DFT results

[PBE0-D3(BJ)//ωB97X-D3(BJ)] gas-phase electron-impact dissociative ionization Mo(CO) + e⁻ → Mo⁺ + CO + 2e⁻ (remark: not checked against measurements): thermochemical threshold energy at 0 K = 7.76 eV
[B2GP-PLYP-D3(BJ)//ωB97X-D3(BJ)] Cl⁻ production by DEA to gas-phase MnCl(CO) with Mn(CO) as the neutral fragment (remark: not checked against measurements; spin-contaminated; a ligand is only loosely held, with no true bond): thermochemical threshold energy at 0 K = 0.19 eV
[ωB97M-V//ωB97X-D3(BJ)] gas-phase electron-impact dissociative ionization Ni(O2CH) + e⁻ → Ni⁺ + O2CH + 2e⁻ (remark: not checked against measurements): thermochemical threshold energy at 0 K = 11.72 eV
[ωB97M-V//ωB97X-D3(BJ)] electron-impact ion-pair formation from gas-phase Fe(CO)3(NH3) producing Fe(CO)3⁻ and NH3⁺ (remark: not checked against measurements; a ground state's spin is unsure): thermochemical threshold energy at 0 K = 9.97 eV
[r²SCAN-D4//ωB97X-D3(BJ)] the gas-phase ion-pair formation e⁻ + W(CF3)Cl5 → W(CF3)Cl4⁺ + Cl⁻ + e⁻ (remark: not checked against measurements): thermochemical threshold energy at 0 K = 7.07 eV
[B2GP-PLYP-D3(BJ)//ωB97X-D3(BJ)] gas-phase dissociative ionization e⁻ + AsHMe2 → AsMe2 + H⁺ + 2 e⁻ (remark: not checked against measurements): thermochemical threshold energy at 0 K = 16.54 eV
[ωB97M-V//ωB97X-D3(BJ)] gas-phase ion-pair formation e⁻ + GaH(OMe) → Ga(OMe)⁺ + H⁻ + e⁻ (remark: not checked against measurements): thermochemical threshold energy at 0 K = 9.13 eV
[CCSD(T)//ωB97X-D3(BJ)] production of NH2⁻ plus ZrCl2(NH2) by dissociative attachment of a free electron to vapor-phase ZrCl2(NH2)2 (remark: not checked against measurements): thermochemical threshold energy at 0 K = 3.52 eV
[CCSD(T)//ωB97X-D3(BJ)] gas-phase ion-pair formation e⁻ + HfCp(OH) → HfCp⁺ + OH⁻ + e⁻ (remark: not checked against measurements; a ground state's spin is unsure): thermochemical threshold energy at 0 K = 10.03 eV
[ωB97M-V//ωB97X-D3(BJ)] Cl⁻ production by DEA to gas-phase SiHFCl with SiHF as the neutral fragment (remark: not checked against measurements): thermochemical threshold energy at 0 K = -0.32 eV
[B2GP-PLYP-D3(BJ)//ωB97X-D3(BJ)] gas-phase ion-pair formation e⁻ + InMe2(nPr) → InMe2⁻ + nPr⁺ (rearranged) + e⁻ (remark: not checked against measurements): thermochemical threshold energy at 0 K = 8.44 eV
[PBE0-D3(BJ)//ωB97X-D3(BJ)] gas-phase dissociative ionization e⁻ + 4-MeOC6H4NH2 → C7H8NO⁺ (SMILES COc1ccc([NH])cc1) + H + 2 e⁻, parent molecule: 4-methoxyaniline: thermochemical threshold energy at 0 K = 10.76 eV
[B2GP-PLYP-D3(BJ)//ωB97X-D3(BJ)] gas-phase dissociative ionization e⁻ + HfCp(OH) → HfCp + OH⁺ + 2 e⁻ (remark: not checked against measurements; spin-contaminated): thermochemical threshold energy at 0 K = 18.72 eV
[ωB97M-V//ωB97X-D3(BJ)] reaction Al(O)H(g) + e⁻ → AlH⁺(g) + O(g) + 2e⁻ (remark: not checked against measurements): thermochemical threshold energy at 0 K = 13.29 eV
[PBE0-D3(BJ)//ωB97X-D3(BJ)] reaction HfCl4(OH2)(g) + e⁻ → HfCl3(OH2)⁻(g) + Cl(g) (remark: not checked against measurements): thermochemical threshold energy at 0 K = 4.11 eV
[PBE0-D3(BJ)//ωB97X-D3(BJ)] DEA reaction of an isolated Co(C2H4) molecule yielding Co⁻ and neutral C2H4 (remark: not checked against measurements; a ground state's spin is unsure): thermochemical threshold energy at 0 K = -0.09 eV